First-principles data

| compound | space group | functional | result |
|---|---|---|---|
| Pt3AgB | Imm2 | r2SCAN | R(450 nm) 49 %; R(550 nm) 57 %; R(633 nm) 60 %; R(650 nm) 61 % |
| LaNiRhGe2 | No. 129 | r2SCAN | mean interband ε″ (800–2500 nm) 37 |
| Tl3Br7Cl | No. 8 | r2SCAN+rVV10 | number of 6s electrons per thallium atom in filled states 1.3; band center ε_6s − E_VBM of occupied Tl states -6.21 eV; number of 6p electrons per thallium atom in filled states 1.3; number of 4p electrons per bromine atom in filled states 5.2; band center ε_4p − E_VBM of occupied Br states -2.42 eV; number of 3p electrons per chlorine atom in filled states 5.3 |
| CaAu5Al | No. 119 | r2SCAN | Ca 3d PDOS at EF (states/eV/Ca atom) 0.40; Au 5d PDOS at EF (states/eV/Au atom) 0.077; Al 3p PDOS at EF (states/eV/Al atom) 0.46 |
| double perovskite Ba2NiMoO6 | - | r2SCAN+U | single-crystal elastic constant C11 221 GPa; single-crystal elastic constant C12 105 GPa; single-crystal elastic constant C44 92.0 GPa |
| SrZnSbH | No. 129 | r2SCAN | computed VBM–CBM gap 0.0 eV |
| ZnTi2(PO4)3 | No. 167 | r2SCAN+U | ΔHf -2.7 eV atom⁻¹ |
| MoPd | Pmma | r2SCAN | dip position in the reflection spectrum 460 nm; reflectance at the local minimum of the reflection spectrum 59 % |